compound  system  functional  remark  electronic energy of reaction [eV]  reaction free energy at 200 °C with each gas at 1 bar [eV]  reaction free energy at 300 °C with each gas at 1 bar [eV]  reaction free energy at 400 °C with each gas at 1 bar [eV]
the reaction 2 MoOF4(g) + B2H6(g) → Mo(s) + MoO2F2(g) + 2 BF3(g) + 3 H2(g)  -  RPBE//rev-vdW-DF2  this method missed its lab check, putting depositions too far uphill  -3.85  -5.88  -6.24  -6.60
reaction Ir(MeCp)(cod)(g) + 9/2 CH3OH(g) → Ir(s) + 7 C2H4(g) + 9/2 HCHO(g)  cod: 1,5-cyclooctadiene  RPBE//rev-vdW-DF2  this method missed its lab check, putting depositions too far uphill  4.99  -0.75  -1.77  -2.78
the reaction Co(iPr-dad)2(g) + 2 SiH3N(CH3)2(g) → CoSi2(s) + 2 HN(CH3)2(g) + 10/3 CH3CCH(g) + 2 CH3CN(g) + C2H4(g) + 19/3 H2(g) + N2(g)  iPr-dad: 1,4-diisopropyl-1,4-diazabutadiene  optB88-vdW//rev-vdW-DF2  this method missed its lab check, putting depositions too far uphill  9.86  -0.58  -2.44  -4.30
reaction Ni(CH2CHCH2)Cp(g) + 3 SiH2I2(g) → NiSi2(s) + CpH(g) + CH3CHCH2(g) + SiI2(g) + 4 HI(g)  -  RPBE//rev-vdW-DF2  this method missed its lab check, putting depositions too far uphill  1.60  -0.39  -0.79  -1.18
the reaction Ru(acac)3(g) + 3 CH3OH(g) → Ru(s) + 15/2 CH3CHO(g) + 3/2 CH2CO(g)  acac: acetylacetonate  RPBE//rev-vdW-DF2  this method missed its lab check, putting depositions too far uphill  2.37  -2.67  -3.58  -4.47
reaction IrH(PF3)4(gas) + 1/3 Si3H8(gas) ⟶ IrSi(solid) + 4 PF3(gas) + 11/6 H2(gas)  -  r2SCAN+rVV10//rev-vdW-DF2  this method missed its lab check, putting depositions too far uphill  1.36  -2.03  -2.66  -3.28
reaction 12 Al(CH3)2Cl(g) + ScBr3(g) → Al3Sc(s) + 6 Al(CH3)Cl2(g) + 3 AlBr(g) + 18 CH3(g)  -  r2SCAN+rVV10//rev-vdW-DF2  this method missed its lab check, putting depositions too far uphill  35.14  24.97  23.20  21.44
reaction Rh(acac)(CO)2(g) + 3 N2H4(g) → Rh(s) + 4 CO(g) + 7/2 H2(g) + 3 N2(g) + 3 CH4(g)  acac: acetylacetonate  rev-vdW-DF2  this method missed its lab check, putting depositions too far uphill  0.64  -6.98  -8.26  -9.56
reaction Ni(PF3)4(g) + 1/2 Si2Cl6(g) + 3/2 H2(g) → NiSi(s) + 4 PF3(g) + 3 HCl(g)  -  optB88-vdW//rev-vdW-DF2  this method missed its lab check, putting depositions too far uphill  3.32  0.08  -0.53  -1.13
reaction 3 Ir(C2H4)2Cp(g) + 5 SiH3CH3(g) → Ir3Si5(s) + 3 CpH(g) + 17/2 C2H4(g) + 17/2 H2(g)  -  RPBE//rev-vdW-DF2  this method missed its lab check, putting depositions too far uphill  -1.39  -9.54  -11.05  -12.56
the reaction Ru(dmbd)(CO)3(g) + 2 [Al(CH3)2Cl]2(g) → RuAl2(s) + 2 Al(CH3)Cl2(g) + dmbd(g) + 3 CO(g) + 6 CH3(g)  dmbd: 2,3-dimethylbutadiene  rev-vdW-DF2  this method missed its lab check, putting depositions too far uphill  14.48  7.35  6.05  4.76
reaction 3 Al3Ti(s) + Al(CH3)3(g) → 3 TiC(s) + 10 Al(s) + 9/2 H2(g)  -  rev-vdW-DF2  this method missed its lab check, putting depositions too far uphill  0.19  -2.32  -2.67  -3.02
reaction 3/2 MoSi2(s) + MoO2Br2(g) → 1/2 Mo5Si3(s) + SiO2(s) + 1/2 SiBr4(g)  -  rev-vdW-DF2  this method missed its lab check, putting depositions too far uphill  -4.03  -3.36  -3.23  -3.11
reaction 11/2 [Al(N(CH3)2)3]2(g) + RuF5(g) → RuAl6(s) + 5 Al(N(CH3)2)2F(g) + 23/2 HN(CH3)2(g) + 23/2 CH3NCH2(g)  -  rev-vdW-DF2  this method missed its lab check, putting depositions too far uphill  16.45  -3.05  -6.80  -10.53
reaction 3 Rh(CH2CHCH2)(CO)2(g) + 8 SiH2I2(g) → Rh3Si4(s) + 4 SiI4(g) + 3 CH3CHCH2(g) + 6 CO(g) + 13/2 H2(g)  -  optB88-vdW//rev-vdW-DF2  this method missed its lab check, putting depositions too far uphill  -3.18  -7.77  -8.67  -9.56
reaction TiBr4(g) + 5/2 [AlCl3]2(g) + 7/2 H2(g) → TiAl(s) + 4 AlBrCl2(g) + 7 HCl(g)  -  RPBE//rev-vdW-DF2  this method missed its lab check, putting depositions too far uphill  9.11  5.86  5.21  4.57